Simulation summary

1. BiSbSeTe2 (R3m): RPBE+D3 frequency of the lowest Γ-point optical mode (negative values denote imaginary frequencies) 43.46 cm⁻¹
2. ZrTiGe2Si2 (C2): PET-OMAD-S (machine-learned potential) frequency of the lowest Γ-point optical mode (negative values denote imaginary frequencies) 110.2 cm⁻¹
3. Ca2F3Cl (R3m): PET-MAD-S 1.6 (machine-learned potential) frequency of the lowest Γ-point optical mode (negative values denote imaginary frequencies) 102.3 cm⁻¹
4. rhombohedral WSiC$_2$ (R3m): PET-OMat-S (machine-learned potential) frequency of the lowest Γ-point optical mode (negative values denote imaginary frequencies) 149.8 cm⁻¹
5. tetragonal Li$_4$AgCl$_5$ (I4/mmm): DFT (PBEsol) frequency of the lowest Γ-point optical mode (negative values denote imaginary frequencies) 31.99 cm⁻¹
6. trigonal Hg$_2$SSe (P3m1): PET-MAD-S 1.6 (machine-learned potential) frequency of the lowest Γ-point optical mode (negative values denote imaginary frequencies) 24.03 cm⁻¹
7. rhombohedral Li$_2$NbBiO$_6$ (R-3): DFT (PBEsol) frequency of the lowest Γ-point optical mode (negative values denote imaginary frequencies) 123.9 cm⁻¹
8. orthorhombic Sn$_3$ZnO$_4$ (Pmm2): PBE+D3(BJ) frequency of the lowest Γ-point optical mode (negative values denote imaginary frequencies) 59.11 cm⁻¹, ε$_∞$ (isotropic average) 7.304
9. monoclinic Sn$_5$ZnO$_6$ (Pm): SevenNet-l3i5+D3(BJ) (machine-learned potential) frequency of the lowest Γ-point optical mode (negative values denote imaginary frequencies) 46.86 cm⁻¹
10. tetragonal NbWCr$_2$N$_2$ (P4mm): MACE-MPA-0 (machine-learned potential) frequency of the lowest Γ-point optical mode (negative values denote imaginary frequencies) 74.88 cm⁻¹
11. rhombohedral Ga$_5$Sb$_4$Bi (R3m): DFT (PBE) frequency of the lowest Γ-point optical mode (negative values denote imaginary frequencies) 27.87 cm⁻¹
12. orthorhombic TaNb$_3$Ru$_4$ (Cmmm): DFT (PBEsol) frequency of the lowest Γ-point optical mode (negative values denote imaginary frequencies) 47.16 cm⁻¹
13. Zr5CN4 (I4/mmm): SevenNet-l3i5 (machine-learned potential) frequency of the lowest Γ-point optical mode (negative values denote imaginary frequencies) 99.63 cm⁻¹
14. orthorhombic In$_4$GaP$_5$ (Imm2): DFT (PBEsol) frequency of the lowest Γ-point optical mode (negative values denote imaginary frequencies) 56.06 cm⁻¹
15. Hg2Zn3S4Se (Imm2): PET-OMAD-S (machine-learned potential) frequency of the lowest Γ-point optical mode (negative values denote imaginary frequencies) 24.42 cm⁻¹
16. CuSnP2 (I-42d): PET-OMAD-S (machine-learned potential) frequency of the lowest Γ-point optical mode (negative values denote imaginary frequencies) 66.32 cm⁻¹
17. rhombohedral LiGaSe$_2$ (R3m): DFT (PBE) frequency of the lowest Γ-point optical mode (negative values denote imaginary frequencies) 52.86 cm⁻¹
18. monoclinic YSc$_5$N$_6$ (C2/m): PET-OMAD-S (machine-learned potential) frequency of the lowest Γ-point optical mode (negative values denote imaginary frequencies) 190.9 cm⁻¹
19. rhombohedral CdCoTe$_2$ (R3m): MACE-MPA-0 (machine-learned potential) (remark: not the ground state) frequency of the lowest Γ-point optical mode (negative values denote imaginary frequencies) 38.91 cm⁻¹
20. rhombohedral InGaSSe (R3m): PET-OMat-S+D3(BJ) (machine-learned potential) frequency of the lowest Γ-point optical mode (negative values denote imaginary frequencies) 17.43 cm⁻¹
21. Ta2WMo (Immm): EAM (force field) frequency of the lowest Γ-point optical mode (negative values denote imaginary frequencies) 106.9 cm⁻¹
22. monoclinic Fe$_2$GeSi (P2$_1$): PET-OMat-S (machine-learned potential) frequency of the lowest Γ-point optical mode (negative values denote imaginary frequencies) 149.8 cm⁻¹
23. orthorhombic Ta$_2$NbC$_3$ (Immm): PET-OMat-S (machine-learned potential) frequency of the lowest Γ-point optical mode (negative values denote imaginary frequencies) 106.4 cm⁻¹
24. trigonal Ga$_2$CO (P3m1): DFT (PBE) frequency of the lowest Γ-point optical mode (negative values denote imaginary frequencies) 113.4 cm⁻¹
25. rhombohedral GeSb$_2$S$_2$Te$_2$ (R3m): DFT-LDA frequency of the lowest Γ-point optical mode (negative values denote imaginary frequencies) 41.16 cm⁻¹
26. orthorhombic Ti$_2$VCN$_2$ (Immm): PET-OMat-S (machine-learned potential) frequency of the lowest Γ-point optical mode (negative values denote imaginary frequencies) 164.0 cm⁻¹
27. rhombohedral SnGeSTe (R3m): PET-OMAD-S (machine-learned potential) frequency of the lowest Γ-point optical mode (negative values denote imaginary frequencies) 68.71 cm⁻¹
28. cubic NaLiSe (F-43m): DFT (PBE) frequency of the lowest Γ-point optical mode (negative values denote imaginary frequencies) 186.3 cm⁻¹, ε$_∞$ (isotropic average) 4.064
29. orthorhombic MnCoB$_2$ (Pmn2$_1$): SevenNet-0 (machine-learned potential) frequency of the lowest Γ-point optical mode (negative values denote imaginary frequencies) 152.4 cm⁻¹
30. Bi2Sb2SeTe5 (P2/m): PET-OMat-S+D3(BJ) (machine-learned potential) frequency of the lowest Γ-point optical mode (negative values denote imaginary frequencies) 42.30 cm⁻¹
31. rhombohedral Al$_5$PAs$_3$Sb (R3m): PET-MAD-S 1.6 (machine-learned potential) frequency of the lowest Γ-point optical mode (negative values denote imaginary frequencies) 47.68 cm⁻¹
32. orthorhombic RuCoNiSi$_6$ (Imm2): PET-OMat-S (machine-learned potential) frequency of the lowest Γ-point optical mode (negative values denote imaginary frequencies) 116.7 cm⁻¹